{"compound": "rhombohedral BaSr₃Mg₈", "space_group": "R3m, rhombohedral", "method": "r2SCAN", "Im ε_inter at ħω = 3 eV": 7.0, "Im ε_inter at ħω = 5 eV": 2.1}